Simulation summary

r2SCAN+rVV10 predicts that Ge2 O5 Sn1 (P2<sub>1</sub>/c, #14) has a V/N of 11.4 Å3/atom.
r2SCAN meta-GGA gives LiMnTe2 (Pnnm) a V/N of 24.2 Å3/atom.
r2SCAN meta-GGA predicts that Co1 N3 Sr4 (Pmmm, #47) has a V/N of 22.3 Å3/atom.
HSE06 hybrid DFT gives rubidium stannate (Cmcm, #63) a V/N of 19.3 Å3/atom.
HSE06 hybrid DFT gives ZnGe<sub>2</sub>(NH<sub>3</sub>)<sub>2</sub>(CH<sub>3</sub>)<sub>2</sub>SeS<sub>3</sub> (P1, #1) a V/N of 13.9 Å3/atom.
r2SCAN meta-GGA predicts that La3 N4 Zr1 (C2/m, #12) has a V/N of 17.0 Å3/atom.
r2SCAN meta-GGA predicts that C1 Ti3 (P4<sub>2</sub>/mnm, #136) has a V/N of 14.5 Å3/atom.
r2SCANh gives As2 Ba3 Ga1 Li1 O5 Sc2 (I-4m2, #119) a V/N of 17.8 Å3/atom.
HSE06 hybrid DFT predicts that Cu1 F6 K1 Ni1 (F-43m, #216) has a V/N of 13.1 Å3/atom.
r2SCAN meta-GGA gives Al2 Ba1 O6 Zr1 (P-1, #2) a V/N of 13.5 Å3/atom.
r2SCAN meta-GGA gives Ba2NiRuTe6 (P-6m2) a V/N of 29.9 Å3/atom.
r2SCAN+rVV10 predicts that Al2 N5 P1 Zn2 (P2<sub>1</sub>, #4) has a V/N of 10.4 Å3/atom.
r2SCAN+U gives Fe2 Mg6 Ni3 O12 (C2, #5) a V/N of 9.6 Å3/atom.
r2SCAN meta-GGA predicts that D022 TiAl3 (I4/mmm) has a V/N of 15.7 Å3/atom.
r2SCAN meta-GGA gives H2 Pd3 (Immm, #71) a V/N of 9.9 Å3/atom.
r2SCAN+rVV10 predicts that In3 Nb1 S6 (R-3m, #166) has a V/N of 21.6 Å3/atom.